Computed values

crystal & space group & system & theory & directionally averaged hole effective mass (harmonic mean) [m_0] \\
\hline
monoclinic Ga$_2$B$_3$N$_3$P$_2$ & Cm & at 10 GPa & GLLB-SC & 0.390 \\
monoclinic ordered Ba$_{0.5}$Ca$_{0.5}$TiO$_3$ & Pm & - & PW91 & 1.256 \\